When ordered CsK0.5Rb0.5S (P-4m2, #115) is calculated with GGA-PBEsol, the bulk modulus B0 is 17 GPa.
When KLiZnTe2 (potassium lithium zinc telluride) (I-4m2, #119) is calculated with GGA-PBEsol (remark: doubtful), the harmonic average of the effective mass of holes over crystal directions is 0.633 m0.